Calculated properties

When Sr2CaF6 in Immm (at 15 GPa) is calculated with PBEsol, the theoretical bandgap is 7.72 eV.
We ran PBEsol on Cu3Au-type PdAu₃ (uniaxial strain ε = +1.5% along [001]) and found that its volume per atom is 16.4 Å³ per atom.
When CaCoSn₂O₆ in C2/c is calculated with PBE+U, the lattice parameter a is 10.62 Å, the b lattice parameter is 9.328 Å, the c is 5.359 Å and the cell angle beta (conventional cell) is 93.10 deg.
We ran LDA on KSrFe₄As₄ in C2/m (uniaxial strain ε = -0.5% along [001]) and found that its electronic DOS in a window of about ±0.2 eV centered on the Fermi energy is 0.796 states/eV per atom.